{"formula": "O vacancy near the monoclinic-ZrO₂(001)/amorphous-SiO₂ interface", "case": "d = 1.9 Å from interface 2 into a-SiO₂, local coordination 2 × Si", "xc": "TASK", "remark": "one site in one model; a metastable level in HSE06; the same calculation in HSE06 missed its lab check", "defect level (+1/0) measured from the valence band edge of monoclinic ZrO₂ [eV]": 0.75}